Calculated properties

HSE06 run on In_P near the Al2O3/In-terminated InP(001) interface, 1.1 Å into the InP from interface 2, the lower cation-terminated (001) face of InP against Al2O3, at a site bonded to 4 In (remark: one site in one model; a metastable level; includes a wider rearrangement of the stack; this method missed its lab check) finished: vertical level above valence band of InP (charge +3 to +2) = 0.54 eV, relaxation energy after the vertical transition (charge +3 to +2) = 0.45 eV, vertical level above valence band of InP (charge +2 to +3) = -0.12 eV, relaxation energy after the vertical transition (charge +2 to +3) = 0.22 eV, mass-weighted displacement ΔQ between the charge states (+3/+2) = 4.6 amu^½ Å